formula, space group, case, theory, result
Ag2MnF5, No. 15, -, r2SCAN, largest single-site spin moment (m_max) 3.429 μ_B
Sc4FeGa3, P4/mmm, -, r2SCAN, formation energy per atom -0.5 eV per atom
hexagonal close-packed barium metal, -, -, HSE03, density of states N(E) averaged over approximately EF ± 0.2 eV 1.387 states/eV per atom; ⟨vF⟩ 2.754 10⁵ m/s
Ni2AgSi, No. 123, "(110) surface, 7.7 Å film", r2SCAN, avg. NN distance rNN 2.389 angstrom; slab thickness between the outermost nuclei 5.959 angstrom; smallest interatomic separation 2.241 angstrom